Simulation summary

Si(110):H (1 H per top Si), etch step (*Si)(*SiH)2SiH + HF(g) + NH3(g) → (*Si)(*SiH)2SiF + H2(g) + NH3(g) (HF replacing H, with NH3 as the proton's relay), 1.25 nm² supercell by r²SCAN+rVV10 (remark: not checked against measurements) => E(slab with both reactants co-adsorbed) − E(slab) − ΣE(isolated molecules) -0.89 eV, overall reaction energy (isolated reactants to isolated products) -1.01 eV, energy of the adsorbed products relative to the separated reactants -1.25 eV, ΔE_des for removal of both gas-phase products 0.24 eV